Computed values

| Compound | Symmetry | System | Functional | Remark | Result |
|---|---|---|---|---|---|
| monoclinic (P21/c) HfO2 with La on 6.25% of the cation sites and Ta on 6.25% of the cation sites | - | clamped to the polar phase's (001) plane at -2% biaxial strain, in its own lowest orientation, one quasi-random Hf28La2Ta2O64 cell | r2SCAN+rVV10 | not checked against measurements | energy relative to the polar Pca21 film -13.0 meV per formula unit |
| a-InZnO (In:Zn = 2:1) | - | O atom (of a hydroxyl; neighbours Zn at 2.05 Å (which has 5 O), In at 2.20 Å (6 O); H at 0.969 Å; 0.97 Å from the defect) at interstitial H (charge +1; as a hydroxyl; nearest metals Zn at 2.4 Å, In at 2.6 Å, In at 2.8 Å, In at 2.8 Å and In at 3.4 Å), 1 eV broadening, energy scale calibrated to ZnO's measured peak | r2SCAN with half a core hole | not checked against measurements; a learned potential made the glass; includes a lasting rearrangement of the glass | peak cross-section of the O K-edge absorption (1st of 3 peaks) 0.90 Mb; peak cross-section of the O K-edge absorption (2nd of 3 peaks) 0.95 Mb; peak cross-section of the O K-edge absorption (3rd of 3 peaks) 1.16 Mb |
| Co | Fm3̄m, no. 225 | in shear on (111) along [-1-12], other stresses relaxed | DFT (r2SCAN) | not checked against measurements; the functionals may not fail in the same way; in PBEsol an instability sets in before the peak | engineering shear strain at the peak stress 18.6 % |
| hydroxylated monoclinic ZrO2(-111), with 4.5 bridging OH per nm² | - | Cl atom (bonded to Si, and to Zr of the surface; accepting an H bond from O) of intact adsorbed Si2Cl6, coverage 0.75 per nm² | r2SCAN+rVV10 | partly dissociated, with a bond stretched by over 18%; a bond of the surface opens | bond length Cl-Si 2.21 Å; bond length Cl-Zr (to the surface) 3.15 Å; hydrogen-bond length from H to its acceptor (accepted from O) 2.42 Å; height above the adsorbate-free surface's top heavy atom 1.3 Å |